optB88-vdW//r2SCAN+rVV10 run on pristine Ru(0001), reaction HfCl4 → HfCl3* + Cl* at a full inhibitor layer of thiophene (bound by thiophene → C4H4S*; 2.5 per nm²), 1.57 nm² cell (remark: not checked against measurements; an unconfirmed saddle) finished: transition-state energy referenced to the reactants at infinite separation = -0.66 eV, activation energy Ea referenced to the adsorbed state = 0.30 eV, transition-state energy difference between the inhibited and uninhibited surfaces (inhibited − uninhibited, each at its best site) = 1.59 eV
HSE06-D3(BJ)//r2SCAN+rVV10 run on amorphous SiO2 with 4.1 OH per nm², reaction O-H* + Ru(cymene)(chd) → O-Ru(cymene)(chd·H)* (Ru(cymene)(chd) = (1,3-cyclohexadiene)(p-cymene)ruthenium) at a full inhibitor layer of acetic acid (bound by AcOH + OH* → C2H3O2* + H2O; 3.4 per nm²), less one molecule per cell,, 1.45 nm² cell (remark: not checked against measurements; an unconfirmed saddle; one patch of a glass that a learned potential made; the slab has a lower form) finished: transition-state energy referenced to the reactants at infinite separation = -0.21 eV, activation energy Ea referenced to the adsorbed state = 0.78 eV, transition-state energy difference between the inhibited and uninhibited surfaces (inhibited − uninhibited, each at its best site) = 0.44 eV
r2SCAN+rVV10 run on pristine W(110), reaction Mo(CO)6 → Mo(CO)5* + CO* at a full inhibitor layer of N,N-dimethylaniline (bound by PhNMe2 → C8H10N* + ½ H2; 2.0 per nm²), 1.48 nm² cell (remark: not checked against measurements) finished: transition-state energy referenced to the reactants at infinite separation = -0.09 eV, activation energy Ea referenced to the adsorbed state = 0.46 eV, transition-state energy difference between the inhibited and uninhibited surfaces (inhibited − uninhibited, each at its best site) = 5.51 eV, ΔE_rxn (separated reactants → adsorbed products) = -2.16 eV
r2SCAN+rVV10 run on amorphous Si₃N₄ film surface with NH₂ and NH site densities of 4.3 and 4.3 nm⁻², respectively, reaction N-H* + Hf(NMe2)4 → N-Hf(NMe2)3* + HNMe2 (Hf(NMe2)4 = tetrakis(dimethylamido)hafnium) at a full inhibitor layer of pivalic acid (bound by tBuCOOH + NH2* → C5H9O2* + NH3; 3.4 per nm²), 1.16 nm² cell (remark: not checked against measurements; from a constrained structure, not a true saddle; its edge-sharing tetrahedra may be unusually reactive; one patch of a glass that a learned potential made; the slab has a lower form) finished: transition-state energy referenced to the reactants at infinite separation = 8.52 eV, activation energy Ea referenced to the adsorbed state = 9.17 eV, transition-state energy difference between the inhibited and uninhibited surfaces (inhibited − uninhibited, each at its best site) = 9.43 eV
ωB97M-V//r2SCAN+rVV10 run on amorphous HfO₂ with 6.7 OH/nm², reaction [C2H3O2]* + HfCp2Me2 → Me* + [C2H3O2]Hf(C5H5)2Me* (HfCp2Me2 = bis(cyclopentadienyl)dimethylhafnium) at a full inhibitor layer of acetic acid (bound by AcOH + OH* → C2H3O2* + H2O; 6.7 per nm²), 1.19 nm² cell (remark: not checked against measurements; from a constrained structure, not a true saddle; one patch of a glass that a learned potential made) finished: transition-state energy referenced to the reactants at infinite separation = 0.92 eV, activation energy Ea referenced to the adsorbed state = 1.87 eV
r2SCAN+rVV10 run on Ta₂O₅ in non-crystalline form, reaction Ta-O + H2O → Ta-OH + H-O of one molecule with one Ta-O bond, lowest found in a search over such bonds (remark: barely checked against measurements; a learned potential made the glass; probably about 0.2 eV too low, to judge by coupled cluster on molecules; the search is unsure in glasses with a metal; the attacked bond doesn't fully break) finished: transition state energy ETS (referenced to the free gas and pristine glass) = -0.46 eV
rev-vdW-DF2//r2SCAN+rVV10 run on bare Co(0001), reaction [C4H9S]* + MoO2Cl2 → Cl* + [C4H9S]MoO2Cl at a full inhibitor layer of butanethiol (bound by BuSH → C4H9S* + ½ H2; 6.1 per nm²), 1.47 nm² cell (remark: not checked against measurements; from a constrained structure, not a true saddle; the top may be a constrained point on the way into the layer) finished: transition-state energy referenced to the reactants at infinite separation = 2.36 eV
r2SCAN on r2SCAN+rVV10 geometries run on amorphous SiOCN with 11% H (modelled as Si40O40N18C10H14), reaction Si-O + H2 → Si-H + H-O of one molecule with one Si-O bond, at one 1.62 Å bond picked as typical, with the attacked Si bonded to 3 O and 1 N, and the leaving O to 2 Si at an angle of 120° to the bond (remark: barely checked against measurements; the glass is a bond-switching model; probably about 0.2 eV too low, to judge by coupled cluster on molecules; the attacked bond doesn't fully break) finished: transition state energy ETS (referenced to the free gas and pristine glass) = 2.89 eV, activation energy relative to the molecule's lowest-energy state next to the bond = 2.90 eV
rev-vdW-DF2//r2SCAN+rVV10 run on amorphous Al2O3 with 7.2 OH per nm², reaction Mo(cht)(CO)3 → Mo(cht)(CO)2* + CO (Mo(cht)(CO)3 = tricarbonyl(cycloheptatriene)molybdenum) at a full inhibitor layer of aniline (bound by aniline + OH* → C6H6N* + H2O; 4.5 per nm²), 1.11 nm² cell (remark: not checked against measurements; a structure isn't fully relaxed; from a constrained structure, not a true saddle; one patch of a glass that a learned potential made; other bonds change too; the slab has a lower form) finished: transition-state energy referenced to the reactants at infinite separation = 8.40 eV, activation energy Ea referenced to the adsorbed state = 8.91 eV, transition-state energy difference between the inhibited and uninhibited surfaces (inhibited − uninhibited, each at its best site) = 7.97 eV
r2SCAN+rVV10 run on clean TiN(100), reaction RuO4 → RuO3* + O* at a full inhibitor layer of HCOOH (bound by HCOOH → CHO2* + ½ H2; 5.6 per nm²), 1.78 nm² cell (remark: not checked against measurements; its electronic state is in doubt) finished: transition-state energy referenced to the reactants at infinite separation = -0.29 eV, transition-state energy difference between the inhibited and uninhibited surfaces (inhibited − uninhibited, each at its best site) = 6.70 eV
rev-vdW-DF2//r2SCAN+rVV10 run on amorphous WO3 with 4.1 OH per nm² (a model of tungsten's native oxide), reaction [C4H12NSi]H* + MoCl5 → [C4H12NSi]MoCl4* + HCl at a full inhibitor layer of bis(dimethylamino)dimethylsilane (bound by SiMe2(NMe2)2 + 2 H* → SiC4H13N* + C2H7N; 2.0 per nm²), 1.46 nm² cell (remark: not checked against measurements; one patch of a glass that a learned potential made; other bonds change too; the reference layer relaxed to a lower form) finished: transition-state energy referenced to the reactants at infinite separation = -0.24 eV, activation energy Ea referenced to the adsorbed state = 0.36 eV